r2SCAN+rVV10 run on defect chalcopyrite zinc gallium telluride finished: formation energy from the elements = -0.45 eV per atom
r2SCAN+rVV10 run on orthorhombic AgHg3Y2 (space group Pmm2) finished: formation energy from the elements = -0.49 eV per atom
DFT-r2SCAN run on cubic AsBa2O6Y (space group Fm-3m) finished: formation energy from the elements = -2.84 eV per atom
r2SCAN+rVV10 run on cubic RuY (space group Pm-3m) finished: formation energy from the elements = -0.28 eV per atom